{"compound": "Y₂PdAgGa₄", "space_group": "#38", "method": "r2SCAN", "colour CIELAB (L*)": 78, "colour CIELAB (a*)": -1, "colour CIELAB (b*)": 4, "colour CIELAB (C*)": 4}
{"compound": "TiFeSi", "space_group": "#38", "method": "r2SCAN", "states at the Fermi level per eV per atom of its element (Ti 3d)": 0.61, "states at the Fermi level per eV per atom of its element (Fe 3d)": 0.52, "states at the Fermi level per eV per atom of its element (Si 3p)": 0.13}